[DFT (r2SCAN)] orthorhombic BiCd6Ba2Sb (space group Amm2), in the Ba2In6BiSb lattice: lowest optical-branch frequency at the BZ center (negative for an imaginary mode) = 34.17 cm⁻¹
[DFT (r2SCAN)] orthorhombic Ag2Cs2SiC3 (space group Pmm2): D_calc = 3.348 g cm⁻³, average nearest-neighbor distance ⟨d_NN⟩ = 2.103 angstrom, lattice parameter a = 5.286 angstrom, b = 8.576 angstrom, c-axis length = 5.970 angstrom, average nearest-neighbor distance for carbon atoms = 1.378 angstrom
[r²SCAN+rVV10] trigonal Mo3TiS2Se6 (space group P3m1), -4.5% biaxial (0001) strain at constant perpendicular cell length: D(E) averaged from about 0.4 eV below to about 0.4 eV above E_F = 0.183 states/eV per atom
[DFT (PBEsol)] cubic SnAlY6C2 (space group Fm-3m): formation energy from the elements = -0.6 eV atom⁻¹
[SCAN] YGaSi2O7 (space group C2): calculated energy gap = 4.9 eV
[hybrid DFT (HSE06)] orthorhombic Pd3Nb2 (space group Immm), uniaxial strain ε = +1.5% along [010]: calculated energy gap = 0.0 eV
[r²SCAN+SOC] tetragonal GaZn2Ca3 (space group P4/mmm), -0.5% (100) biaxial strain: D(E) averaged from about 0.2 eV below to about 0.2 eV above E_F = 0.480 states/eV per atom, total energy per atom referenced to zero strain = 0.323 meV/atom, direction-averaged in-plane stress σ_ip (positive for tension) = -0.333 GPa
[DFT (PBEsol)] Pb6S5 (space group C2/m), -1% biaxial strain in the (001) plane: D(E) averaged from about 0.4 eV below to about 0.4 eV above E_F = 0.210 states/eV per atom, total energy per atom referenced to zero strain = 0.680 meV/atom, direction-averaged in-plane stress σ_ip (positive for tension) = -0.408 GPa
[optB86b-vdW+U] orthorhombic ordered EuPd2As0.5P1.5 (space group Amm2): magnetic moment per atom = 1.4 μB/atom
[DFT (PBEsol)] cubic ordered Al0.25In0.75P (space group P-43m), uniaxial strain ε = -3% along [111]: V/N = 24 Å3/atom
[DFT (r2SCAN)] wolframite-type MoNiO4, uniaxial strain ε = +1.2% along [100] (remark: not the ground state): V/N = 11 Å3/atom
[DFT (PBEsol)] hexagonal Cu3Ta (space group P-6m2): K_0 = 162 GPa
[DFT (PBEsol)] hexagonal InTi5 (space group P-62m), -1% (0001) biaxial strain: V/N = 17 Å3/atom
[DFT (PBEsol)] hexagonal LuFrO2 (space group P6_3/mmc): elastic constant C13 = 35.36 GPa, elastic constant C33 = 165.6 GPa, elastic constant C44 = 23.37 GPa, Poisson's ratio (Voigt–Reuss–Hill average) = 0.283, longitudinal acoustic velocity (polycrystalline average) = 3.929 km s⁻¹, v_t (polycrystal) = 2.161 km s⁻¹
[AM05] monoclinic PbAg2SrGe (space group C2): D(E) averaged from about 0.4 eV below to about 0.4 eV above E_F = 0.316 states/eV per atom
[DFT (r2SCAN)] Ba6ZrTe3Se5 (space group Fmm2): D_calc = 4.716 g cm⁻³, average nearest-neighbor distance ⟨d_NN⟩ = 3.089 angstrom, lattice parameter a = 13.17 angstrom, b = 13.51 angstrom, c-axis length = 13.40 angstrom, average distance from the Te site to its first coordination shell = 3.012 angstrom
[MACE-MPA-0 (machine-learned potential)] hexagonal Al6Zn2Rh (space group P-62m): lowest optical-branch frequency at the BZ center (negative for an imaginary mode) = 77.50 cm⁻¹
[PET-OMat-S (machine-learned potential)] monoclinic YPr2K3S6 (space group C2/m): Voigt–Reuss–Hill shear modulus = 25.17 GPa, Young's modulus E in the Hill approximation = 62.29 GPa, highest Γ-point phonon frequency of the simulation cell = 253.9 cm⁻¹, mixing enthalpy with respect to R-3m KPrS2 and R-3m KYS2 = 4.231 meV/atom, Poisson's ratio (Voigt–Reuss–Hill average) = 0.238, longitudinal acoustic velocity (polycrystalline average) = 4.653 km s⁻¹
[DFT (PBEsol)] hexagonal NiPdV (space group P-6m2): D(E) averaged from about 0.2 eV below to about 0.2 eV above E_F = 0.801 states/eV per atom, average v_F = 3.755 10⁵ m/s
[PBEsol on HSE06 bands + spin-orbit coupling] B3N2P (space group I-4m2), at 6 GPa: directionally averaged electron mobility at room temperature = 546.8 cm²/(V s), μ_n (⊥ c, T = 300 K) = 505.2 cm²/(V s), c-axis electron mobility at room temperature = 629.8 cm²/(V s), directionally averaged hole mobility at room temperature = 181.5 cm²/(V s), μ_h in the basal plane at room temperature = 226.8 cm²/(V s), hole mobility along the c axis at room temperature = 91.02 cm²/(V s)
[DFT (r2SCAN)] YTlS2 (space group R-3m): V/N = 26 Å3/atom
[rVV10] orthorhombic S (space group Cmme) (remark: doubtful: it relaxed to a cell whose proportions differ from the given one's by over 8%; without LO-TO splitting): highest-frequency Γ mode without LO–TO splitting = 699 cm⁻¹; vs experiment: S (orthorhombic (rhombic), Fddd): highest zone-centre phonon 477 cm⁻¹ (100 K, Raman-active Ag internal mode, Raman scattering)
[DFT (LDA)] monoclinic InNaLi2I4 (space group P2/m) (remark: doubtful: it includes the strain energy of another functional's geometry): formation energy from the elements = -1.2 eV atom⁻¹
[hybrid DFT (HSE06)] tetragonal B2PAs (space group P-4m2), -0.75% (100) biaxial strain: calculated energy gap = 1.7 eV
[HSEsol] tetragonal PbCdSe2 (space group P4/mmm): calculated energy gap = 0.0 eV
[MACE-MPA-0 (machine-learned potential)] orthorhombic Cu3SrBaO5 (space group Amm2), -3% biaxial (001) strain at constant perpendicular cell length: total energy per atom referenced to zero strain = 17.77 meV/atom, direction-averaged in-plane stress σ_ip (positive for tension) = -7.079 GPa
[r²SCAN+SOC] tetragonal VHf3C4 (space group I4/mmm), in the Hf3TaC4 lattice: D(E) averaged from about 0.2 eV below to about 0.2 eV above E_F = 0.354 states/eV per atom
[PET-OMat-S (machine-learned potential)] Ti3As4 (space group Pnma): lowest optical-branch frequency at the BZ center (negative for an imaginary mode) = 36.54 cm⁻¹
[hybrid DFT (HSE06)] monoclinic SrBa5Se2Te4 (space group C2/m): calculated energy gap = 2.4 eV
[DFT (PBEsol)] rhombohedral In4NiPd2 (space group R-3m), in the Pd2NiSn4 lattice: lowest optical-branch frequency at the BZ center (negative for an imaginary mode) = 72.18 cm⁻¹
[hybrid DFT (HSE06)] monoclinic ScIn2YN4 (space group Pm), in the YIn2GaN4 lattice: calculated energy gap = 2.1 eV
[DFT (PBEsol)] MgZn2O3 (space group P3m1): V/N = 12 Å3/atom